At the HSE06-D3//r²SCAN+rVV10 level, HfCl4 adsorbed on bare bixbyite In2O3(111) (coverage 0.56 per nm², intact) (remark: not checked against measurements; partly dissociated, with a bond stretched by over 18%; at best metastable, as a reacted form is lower in r2SCAN+rVV10) shows an adsorption energy, defined as E(adsorbate/surface) − E(surface) − E(free adsorbate) of -3.06 eV.

According to transition-state theory on r²SCAN+rVV10, the reaction O-[C3H9Si]* + Ru(EtCp)2 → O-Ru(EtCp)* + [C3H9Si]EtCp (Ru(EtCp)2 = bis(ethylcyclopentadienyl)ruthenium) at a full inhibitor layer of (dimethylamino)trimethylsilane (bound by SiMe3(NMe2) + H* → SiC3H9* + C2H7N; 2.5 per nm²), less one molecule per cell, on α-cristobalite SiO<sub>2</sub>(101) surface with a single-silanol density of 4.9 nm⁻² (1.63 nm² cell, gas at 10 Pa) (remark: not checked against measurements; a higher saddle may lie on the way; from a constrained structure, not a true saddle; the separated products may be too high; with estimated vibrations) has a log10 of the site-normalised net rate (s⁻¹) at 150 °C, parallel reactions not considered of -37.5, a log10 of the site-normalised net rate (s⁻¹) at 250 °C, parallel reactions not considered of -30.9 and a log10 of the site-normalised net rate (s⁻¹) at 350 °C, parallel reactions not considered of -26.4.

At the HSE06 on r²SCAN+rVV10 geometries level, a 180° ferroelectric domain wall lying in the (11-20) plane of wurtzite Al<sub>0.667</sub>Sc<sub>0.333</sub>N (the armchair inversion boundary, one random arrangement of 240 sites) (remark: not checked against measurements) shows a domain wall energy of 213 mJ/m² and an average domain wall migration barrier per unit area for a one-step advance of a flat wall of 156 mJ/m².

According to LC-ωPBE-D3(BJ)/SMD//B3LYP-D4, the aqueous cleavage of the Si-N bond of SiH3-NHSiH3 (a cluster model of hydrogen-rich nitride or polysilazane) by water (helped by H3PO4) (3 further explicit waters, etchant at 1 mol/L, associative path) (remark: this method missed its lab check) has a complexation free energy at 25 °C (reactant complex minus separated reactants) of 31.0 kJ mol⁻¹, a Gibbs free energy change at 25 °C from the separated reactants to transition state 1 (Si-O bond-forming step) of 48.9 kJ mol⁻¹, a G<sub>rel</sub> of the intermediate (adduct, 25 °C, separated reactants as reference) of 23.7 kJ mol⁻¹ and a Gibbs free energy of the product complex relative to the separated reactants at 25 °C of -17.7 kJ mol⁻¹.

At the HSE06 on r²SCAN geometries level, Si3Ge (P-4m2) with As on 2.08% of the Si sites (7.5×10²⁰ cm⁻³) (ordered alloy, periodic array of neutral dopants, site beside 2 Si and 2 Ge, at the undoped r2SCAN lattice, site symmetry mm2, no spin-orbit coupling) (remark: not checked against measurements; another form is close in energy, and other methods may prefer it; the sampled k-points may miss some valleys) shows a height of the Fermi level above the conduction band bottom of 0.372 eV.

At the r2SCAN meta-GGA level, w-Al<sub>0.75</sub>Sc<sub>0.25</sub>N:Lu with Lu at 8.33% of cation sites (stress-free, one quasi-random Al32Sc12Lu4N48 cell, lowest unconstrained path found for polarization reversal in 48 formula units) (remark: not checked against measurements) shows a barrier height for polarization switching of 64.9 meV per formula unit.

At the r2SCAN meta-GGA level, an As-on-Ga substitution in 3C-GaP (charge 0) shows an avg. Bader charge (4 P sites, 2.5 Å from defect center) of -0.70 e, an avg. Bader charge (3 Ga sites, 3.8 Å from defect center) of 0.80 e and an avg. Bader charge (8 Ga sites, 3.9 Å from defect center) of 0.80 e.

At the r²SCAN-D4//PBE0-D3(BJ) level, the gas-phase reaction ZnH(OiPr) → Zn + iPrOH (remark: not checked against measurements) shows a heat of reaction at 298 K (ΔH, negative if exothermic) of 49.0 kJ mol⁻¹.

At the rev-vdW-DF2//r²SCAN+rVV10 level, MoO<sub>2</sub>Cl<sub>2</sub>/Si(100)-(2×1) with NH<sub>2</sub> and H on opposite ends of each dimer and every NH<sub>2</sub> on the same side of the row (coverage 0.85 per nm², reacted: split into MoOCl2 (on N) and O (on Si), 1 Mo-O bond opened) (remark: not checked against measurements; other products may be lower) shows a reaction energy for chemisorption from the gas, with reaction at the surface (negative = exothermic) of -2.05 eV.

At the r²SCAN on HSE06 geometries level, La on Al's site in α-Al2O3 (space group R-3c) (charge +1, spin 1/2, about C1 symmetry, nucleus: O with 4 Al at 1.88 to 2.22 Å and 1 O at 2.08 Å, with the most spin) (remark: in a test radical the isotropic part was over 25% off the all-electron value) shows an isotropic ¹⁷O hyperfine constant A<sub>iso</sub> of -75.8 MHz and an axial component of the ¹⁷O hyperfine tensor, (A∥ − A<sub>iso</sub>)/2 of -72.2 MHz.

According to transition-state theory on r²SCAN+rVV10, the reaction P-O + H2 → P-H + H-O of one molecule with one P-O bond in borophosphosilicate glass with three B and two P to 14 Si (modelled as Si28B6P4O75) (at one 1.58 Å bond picked for a low transition state, with the attacked P bonded to 4 O, and the leaving O to 1 P and 1 Si at an angle of 122° to the bond) (remark: not checked against measurements; the glass is a bond-switching model; the highest of 3 saddles; the H passes by way of another atom; a higher saddle may lie on the way; no tunnelling or back reaction) has a log10 of the attempt frequency in s⁻¹ at 25 °C, including the zero-point energy factor of 10.2, a log10 of the first-order rate constant in s⁻¹ at 400 °C for a molecule adjacent to the bond of 2.6, a log10(r/s⁻¹) for the per-bond rate r at 400 °C and an equilibrium gas pressure of 1 bar of -1.8, a log10 of the attempt frequency in s⁻¹ at 400 °C, including the zero-point energy factor of 10.5, a log10 of the first-order rate constant in s⁻¹ at 900 °C for a molecule adjacent to the bond of 5.8 and a log10(r/s⁻¹) for the per-bond rate r at 900 °C and an equilibrium gas pressure of 1 bar of 1.6.

According to r²SCAN+rVV10, pinacolborane adsorbed on NH<sub>2</sub>/NH-terminated amorphous Si<sub>3</sub>N<sub>4</sub> (4.3 NH<sub>2</sub>/nm², 4.3 NH/nm²) (1.16 nm² cell) (remark: one patch of a glass that a learned potential made; the slab has a lower form) has an adsorption-induced dipole moment per cell, positive if its positive end points away from the surface of -0.23 e Å, a shift in the adsorption energy due to zero-point vibrations of 0.07 eV and a ΔS<sub>ads</sub> (harmonic, 250 °C, 1 bar) of -196 J/(mol K).

At the ωB97M-V//ωB97X-D3(BJ) level, gaseous HfCl4(PH3) (name: tetrachloro(phosphine)hafnium) (remark: not checked against measurements) shows a vertical ionisation energy (VIE) of 10.55 eV, an adiabatic ionization potential of 9.72 eV, a VEA of 0.64 eV, an adiabatic electron affinity E<sub>ea</sub> of 1.08 eV and a VDE of the anion of 1.85 eV.

At the ωB97M(2)//PBE0-D3(BJ) level, the gas-phase reaction AsMe2F → AsMe2 + F shows a bond dissociation enthalpy (BDE) at 298 K of 455.2 kJ mol⁻¹.

At the optB88-vdW//rev-vdW-DF2 level, an adlayer of atomic Co on Co/Si-terminated CoSi(100) (1.17 nm² cell) (remark: not checked against measurements; the surface itself rearranges; lies above a mixture of thinner and denser layers in rev-vdW-DF2) shows a mean energy of formation per adsorbate from Co(s) at 5.1 per nm² of 0.72 eV, a mean energy of formation per adsorbate from Co(s) at 7.7 per nm² of 0.65 eV and a mean energy of formation per adsorbate from Co(s) at 10.2 per nm² of 0.58 eV.

According to CCSD(T)//ωB97X-D3(BJ), Br atom loss from gaseous PF<sub>2</sub>Br to form PF<sub>2</sub> (remark: not checked against measurements) has a bond cleavage energy at 0 K of 2.93 eV.

According to r²SCAN-D4//ωB97X-D3(BJ), an intermediate of the gas-phase silylation RuCp2 + SiH4 → Ru(SiH3)Cp + CpH (singlet, whose only reacting bonds are the old Ru-C and the new Ru-Si) (remark: not checked against measurements) has an enthalpy minus the summed enthalpies of the isolated reactants, all at 298 K of 84.8 kJ mol⁻¹.

According to optB88-vdW on rev-vdW-DF2 geometries, an ordered monolayer of the amine C18H39N (R-NH2 → RNH2*, R = octadecyl) on pristine Co(0001) (5.44 molecules per nm², 2 per cell) (remark: this kind of calculation missed its lab check; such changes were mostly too negative; noisy by about 0.05 eV) has a work function shift relative to the uncoated surface of -3.19 eV.

At the r²SCAN on r²SCAN+rVV10 geometries level, one Ne atom in organosilica glass (SiCOH) with equimolar CH3 and Si (model composition Si<sub>22</sub>C<sub>22</sub>O<sub>33</sub>H<sub>66</sub>) (at one cell's bottleneck, centred 1.44 Å from the nearest atom of the undisturbed glass, closest contact Ne to H 2.37 Å) (remark: not checked against measurements; the glass is a bond-switching model) shows a percolation barrier for permeation through the glass, measured from the free gas of 0.28 eV and a diffusion activation energy E<sub>D</sub> (maximum along the most favourable pathway through the glass, measured from the most stable site) of 0.32 eV.

According to DFT (PBEsol), a single lanthanum atom adsorbed on the silicon-terminated (112) face of LaSi<sub>2</sub> in the ThSi<sub>2</sub> structure (ideal cut, lowest-energy termination) (remark: not checked against measurements; this ideal face wouldn't be stable in equilibrium) has an effective formation energy at 300 °C relative to the stoichiometric bulk crystal of 3.14 eV.

According to HISS + transition-state theory with r²SCAN prefactors, interstitial H in amorphous Ga-Zn-O with an Ga/Zn atomic ratio of 2/1 (168-atom sample no. 8) (remark: a learned potential made the glass; the activation energy is too high, to judge by measurements) has a log10 defect diffusivity (cm²/s), 100 °C, E<sub>F</sub> at conduction band minimum, trapping at q = -1 of -28.7, a log10 defect diffusivity (cm²/s), 200 °C, E<sub>F</sub> at conduction band minimum, trapping at q = -1 of -22.7, a log10 defect diffusivity (cm²/s), 300 °C, E<sub>F</sub> at conduction band minimum, trapping at q = -1 of -18.9 and a log10 defect diffusivity (cm²/s), 400 °C, E<sub>F</sub> at conduction band minimum, trapping at q = -1 of -16.3.

According to a mean-field microkinetic model on RPBE//rev-vdW-DF2 (worse than guessing on published processes), Mo(110) surface under thermal ALD of Mo with Mo(CH<sub>2</sub>CHCH<sub>2</sub>)<sub>4</sub>, O<sub>2</sub> and H<sub>2</sub> supplied in turn (doses: 10 Pa for 2 s then 100 Pa for 10 s then 100 Pa for 10 s, with 5 s purges) (remark: this model missed its lab check; the precursor already loosens a ligand as it lands; the model has no sink for the precursor's carbon, so any that stays limits growth; saturation is unsure, as dense layers rebuild the surface; no growth of Mo, with solid Mo4O11 favoured; that may be false, as this functional puts deposition too far uphill) has a net growth per cycle of molybdenum at a deposition temperature of 100 °C of 0.00 atoms/nm², a net growth per cycle of molybdenum at a deposition temperature of 200 °C of 0.00 atoms/nm² and a net growth per cycle of molybdenum at a deposition temperature of 300 °C of 0.00 atoms/nm².

According to RPBE molecular dynamics, one impact of a neutral 25 eV H atom on monolayer of MoS2 (incident along the normal, on a line that passes 1.44 Å from S at the top and 1.89 Å from S at the top, slab at 0 K) (remark: not checked against measurements; one trajectory, not a mean) has a greatest recoil energy of any of the slab's atoms of 0.01 eV.

According to r2SCAN meta-GGA, an In atom (bonded to 6 O; 3.76 Å from the defect) at interstitial H (charge +1; as a hydroxyl; nearest metals Ga at 2.4 Å, Zn at 2.5 Å, Zn at 2.6 Å, Zn at 2.8 Å and Ga at 2.9 Å) in amorphous mixed oxide of indium, gallium and zinc in the atomic proportions 1:1:2 (remark: not checked against measurements; a learned potential made the glass; without the cell's charged background, about 0.2 eV higher per unit of positive charge; with the core hole its sign may differ) has an In 1s binding energy shift without final-state effects, relative to the In average in the defect-free film of 0.12 eV and an initial-state chemical shift of the In 1s XPS binding energy from the same atom's defect-free value of -0.01 eV.

According to HSE06 hybrid DFT, an O vacancy near the interface of amorphous HfO2 on amorphous InGa3Zn2O8 (2.0 Å into the amorphous HfO2 from interface 2, at a site bonded to 3 Hf, Fermi level at the VBM of amorphous InGa3Zn2O8, against O2 molecules) (remark: one site in one model; not checked against measurements) has a ΔH<sub>f</sub> (q = +1) of 2.42 eV.

According to r²SCAN+rVV10, CO<sub>2</sub> on the hydroxylated (-111) facet of monoclinic-phase ZrO<sub>2</sub> bearing 4.5 bridging OH nm⁻² (coverage 0.75 per nm², intact) (remark: not checked against measurements; a bond of the surface opens) has an adsorption energy, defined as E(adsorbate/surface) − E(surface) − E(free adsorbate) of -1.16 eV.

According to RPBE, a Mg-on-Ta substitution neighboring a Ta vacancy in theta-TaN (in the lowest form on its migration path) (remark: not checked against measurements) has a minimum principal component of the elastic dipole tensor (positive = expansive) of -25.4 eV, a P<sub>2</sub>, elastic dipole tensor eigenvalue with P<sub>1</sub> ≤ P<sub>2</sub> ≤ P<sub>3</sub> (positive for expansion) of -0.7 eV and a largest principal value of the elastic dipole tensor (positive for lattice expansion) of 1.1 eV.

At the r²SCAN on r²SCAN+rVV10 geometries level, a surface Hf atom (bonded to 5 O, and to O of the adsorbate; 0.9 Å below the adsorbate-free surface's top heavy atom) beside intact adsorbed EtOH on HfO<sub>2</sub>(001) (monoclinic, clean surface) (coverage 0.95 per nm²) (remark: the surface is metastable, as it has a lower form; at best metastable, as a reacted form is lower) shows a ground-state QTAIM charge of Hf of 2.61 e and a QTAIM charge of Hf in the presence of the core hole, including the hole's charge of 2.75 e.

At the r²SCAN with semicore states level, an In atom (bonded to 6 O at 2.11 to 2.32 Å) in amorphous mixed oxide of indium, gallium and zinc in the atomic proportions 5:1:3 (defect-free, quenched sample 2) (remark: such values missed their lab check, which had only other elements; a learned potential made the glass) shows a ¹¹⁵In quadrupolar coupling constant C_Q of 206 MHz.

At the DFT-LDA level, w-AlN:Ga with Ga at 50% of cation sites (stress-free, one quasi-random Al24Ga24N48 cell) shows a static dielectric tensor component ε<sub>11</sub> = ε<sub>22</sub> at constant strain (3 ∥ c) of 8.85 and a clamped static relative permittivity along the c axis of 9.99.

According to DFT (PBEsol), Y-doped ferroelectric orthorhombic ZrO<sub>2</sub> (Pca2_1, 12.5% of cation sites) with charge-compensating vacancies on 3.12% of the O sites and the dopants successively filling adjacent cation planes perpendicular to the a axis (stress-free, Zr28Y4O62 cell, lowest unconstrained path found for polarization reversal in 32 formula units) (remark: not checked against measurements; the polar phase is strongly distorted) has a barrier height for polarization switching of 6.6 meV per formula unit.

According to transition-state theory on optB88-vdW//r²SCAN+rVV10, the reaction O-H* + Ru(tmm)(CO)3 → O-Ru(CO)3(tmm·H)* (Ru(tmm)(CO)3 = tricarbonyl(trimethylenemethane)ruthenium) at a full inhibitor layer of aniline (bound by aniline + OH* → C6H6N* + H2O; 2.7 per nm²), less one molecule per cell, on a-TiO<sub>2</sub> with an OH site density of 4.1 sites/nm² (1.46 nm² cell, gas at 10 Pa) (remark: not checked against measurements; an unconfirmed saddle; one patch of a glass that a learned potential made; the product can fall back, so it assumes a further step that takes 1 s; with estimated vibrations) has a log10 of the site-normalised net rate (s⁻¹) at 150 °C, parallel reactions not considered of -2.4, a log10 of the site-normalised net rate (s⁻¹) at 250 °C, parallel reactions not considered of -4.0 and a log10 of the site-normalised net rate (s⁻¹) at 350 °C, parallel reactions not considered of -5.5.